Calculations on the (201) surface plane of epsilon1-Cu3Ge with r²SCAN yield a work function φ of 4.60 eV. Measurements on Cu3Ge (Pmmn) find a work function of 4.47 eV (epitaxial film on sapphire, average value, Kelvin probe force microscopy). Calculations on the (301) surface plane of monoclinic Rh5Si4 (#11) with r²SCAN yield a work function φ of 4.80 eV. With r²SCAN, we obtain for the (110) surface plane of cubic ScCuSb (#216) a work function φ of 4.17 eV. Calculations on the (11-20) surface plane of hexagonal VRu3Ir3 (#176) with r²SCAN yield a work function φ of 4.58 eV.